As1 Ga5 N4 (space group R3m, #160); GGA-PBEsol; lowest zone-centre optic mode frequency (negative when imaginary) 41.01 cm-1
Ge6 Pb1 Si2 Sn7 (space group Pm, #6); SevenNet-l3i5 (machine-learned potential); cell volume per atom 29 Å3/atom
Au1 Br1 Cs2 (space group R-3m, #166); vdW-DF2; cell volume per atom 52 Å3/atom
Au5 Hf1 (space group P-62m, #189); OFR2; calculated electronic band gap 0.0 eV
Al1 Ga1 In2 P3 Sb1 (space group Cm, #8); SG4; cell volume per atom 25 Å3/atom
Bi2 O6 Sn1 Sr1 (space group R3, #146), at 4 GPa; r2SCAN meta-GGA; static dielectric constant 37
Y2ZrO3 (space group I4/mmm), on the lattice of Y2ZrN3; BEEF-vdW; calculated electronic band gap 0.0 eV
CdBeZn2S4 (space group P3m1), +2.25% shear strain between [1-100] and [0001]; GGA-PBEsol (remark: without LO-TO splitting); maximum zone-center phonon frequency (no LO-TO splitting) 584 cm-1
Cu1 K1 Mg1 Se2 (space group P2/c, #13), at 6 GPa; r2SCAN+SOC; calculated electronic band gap 2.0 eV
PbTiO3 (space group Pm-3m), on the lattice of PbWO3; PET-MAD-S 1.6 (machine-learned potential); lowest zone-centre optic mode frequency (negative when imaginary) -235.2 cm-1
Ag1 Ga1 In1 Mg1 (space group Cm, #8); GGA-PBEsol; lattice parameter a 7.732 Å; lattice parameter b 4.512 Å; lattice parameter c 5.346 Å; density 6.396 g/cm³; mean nearest-neighbour distance 2.752 Å; conventional-cell β 118.2 deg
Fe1 Ni1 P1 (space group P-62m, #189), +3.6% shear, axes [11-20] and [0001]; HSE06 hybrid DFT; calculated electronic band gap 0.0 eV
Hg1 P1 Sb1 (space group P3m1, #156); optB88-vdW; bulk elastic modulus 18 GPa
Al4 In1 Sb5 (space group I-4m2, #119); HSE06 hybrid DFT; calculated lowest direct band-gap energy E_dir 1.689 eV
Ca2 K1 P2 Rb1 (space group P4mm, #99); PET-OMat-S (machine-learned potential); bulk elastic modulus 23 GPa
PbHg2ZnS4 (space group I-42m); PBEsol0+SOC; lowest zone-centre optic mode frequency (negative when imaginary) 26.29 cm-1
Ge1 S1 Sc2 (space group R-3m, #166); WC; density of states within about 0.2 eV of the Fermi energy 0.291 states/eV per atom; ⟨v_F⟩ 4.483 10⁵ m/s
Ca1 Ra1 Se1 Te1 (space group R3m, #160); HSE06 hybrid DFT; calculated electronic band gap 2.5 eV
Ag1 Au1 Cs2 S4 Ti1 (space group C222, #21); rVV10; electron band mass 0.72 m_0
Cd1 Cu4 Sc1 (space group F-43m, #216), -1.2% (110) biaxial strain; r2SCAN meta-GGA; cell volume per atom 14 Å3/atom
Cd1 S3 Se1 Zn3 (space group Amm2, #38); GGA-PBEsol (remark: doubtful); static dielectric constant 10
PbCd3Se3Te (space group Pmm2); r2SCAN+rVV10; cell volume per atom 32 Å3/atom
Au2 Li1 Si1 (space group Fm-3m, #225); WC; enthalpy of formation -0.3 eV atom⁻¹
As2 Be1 Cd1 P2 Sr4 (space group Pm, #6); optB88-vdW (remark: doubtful: it includes the strain energy of another functional's geometry); enthalpy of formation -0.9 eV atom⁻¹